DFT results

When FeB2O4 in P-1, No. 2 is calculated with r2SCAN+U, the valence-band hole effective mass at an angle of 38° to the reciprocal axis a* is 9.4 m_0 and the m* of holes at 27° from the normal to (001) is 31 m_0.
We ran r2SCAN+rVV10 on the cesium samarium selenide CsSmSe4 in P4/nbm, No. 125 and found that its atomic volume is 29.9 Å3/atom.
When platinum pyrophosphate in P-1, No. 2 is calculated with r2SCAN, the bulk modulus B0 is 78 GPa.
We ran r2SCAN on AlGe in Cm and found that its formation energy per atom is 0.09 eV atom⁻¹.
When ordered LiI0.25Br0.25Cl0.5 in Pmn2_1, No. 31 is calculated with r2SCAN with spin–orbit coupling, the spin-orbit-induced spin splitting in the valence band is 0.00 meV and the magnitude of the conduction-band spin splitting is 0.00 meV.
We ran r2SCAN on La2PtAg intermetallic in P4/mmm, No. 123 and found that its formation energy per atom is -0.71 eV atom⁻¹.
When the thallium praseodymium dysprosium telluride Tl3Pr2DyTe6 in C2/m, No. 12 is calculated with HSE06 (remark: 4f levels left out), the computed E_gap is 0.94 eV.
When YAg3 intermetallic in I4/mmm, No. 139 is calculated with r2SCAN, the unscreened free-carrier plasma energy ħω_p is 5.14 eV, the smallest principal Drude plasma energy ħω_p is 4.18 eV, the energy of the lowest-lying plasmon is 10.11 eV, the −ε′/ε″ (633 nm) is 0.49, the opaque-surface solar absorptance α_sol is 35 % and the light transmittance τv of a 10 nm layer is 43 %.